Computed values

bare Mo(110) vs. a-SiO₂ (4.1 OH/nm²), initial uptake of tetrakis(dimethylamido)molybdenum after the inhibitor acetic acid (100 Pa; a layer with a one-molecule gap in each cell wherever it stays), precursor partial pressure 10 Pa by transition-state theory on r²SCAN+rVV10 (no better than guessing on published processes) (remark: this method missed its lab check on sticking probabilities; first steps on ideal surfaces, not a film's selectivity; one patch of a glass that a learned potential made; the limits are for a further step that takes 1 s or no time; the slab has a lower form; this approach missed its lab check on selectivity; uptake on SiO2 is rough) → lower bound on log10(r_uptake on Mo(110) / r_uptake on SiO₂) at 150 °C 0.0, upper limit of the log10 uptake-rate ratio Mo(110)/SiO₂ at 150 °C 3.1